Simulation summary

one-shot HSE06 on r²SCAN+rVV10 orbitals and geometries gives free-standing GaN(110) film, zinc blende (F-43m), 10 cation layers (hkl for a 4.5 × 4.5 × 4.5 Å cell, 2×2 in-plane cell, +3 H2O per face per 57 Å²) (remark: not checked against measurements) an energy relative to bulk wurtzite (P63mc) and isolated H2O at 0 K of 24.0 meV per cation and a ΔE of the parent bulk phase versus wurtzite (P63mc) of 17.9 meV per cation.